Within r²SCAN on r²SCAN+rVV10 geometries, a free-standing (001) slab of antipolar orthorhombic (Pbca) ZrO₂ with 2 cation layers (10.1 x 5.3 x 5.1 Å reference cell for hkl, uncovered surfaces) (remark: not checked against measurements) is found to have an energy of the crystal that it was cut from relative to the bulk monoclinic (P21/c) phase of 39.8 meV per cation.
Within r²SCAN on r²SCAN+rVV10 geometries, an isolated slab with 5 metal-atom layers built from bulk ferroelectric Pca21 HfO₂ in the (111) orientation (polarization along c, NH₃ adsorbed on both sides, 3 per side per 45 Å² surface cell) (remark: not checked against measurements) is found to have an energy of the crystal that it was cut from relative to the bulk monoclinic (P21/c) phase of 61.7 meV per cation.
a free-standing (111) film of 8 cation layers cut from polar orthorhombic (Pca21) Hf0.5Zr0.5O2 (polar axis c, Hf and Zr in alternate planes, bare) was studied in one-shot HSE06 on r²SCAN+rVV10 orbitals and geometries (remark: not checked against measurements), where its energy of the crystal that it was cut from relative to the bulk monoclinic (P21/c) phase equals 66.1 meV per cation.